Calculated properties

compound; case; method; remark; calculated band gap E_g [eV]
a bilayer of α-In2Se3-type Al2Te3 (fourfold side up) on α-In2Se3-type Al2Te3 (fourfold side down) in AbBcA CaBbC stacking; sites lettered from the bottom, anions in capitals; HSE06 on r²SCAN+rVV10 geometries; not checked against measurements; 1.29
SnS-type Janus monolayer Pb2STe having Pb–S atoms on the top face and Pb–Te atoms on the bottom face; optimized after seeding polar displacements; HSE06 on r²SCAN+rVV10 geometries; "not checked against measurements; another form is lower than the polar one"; 1.49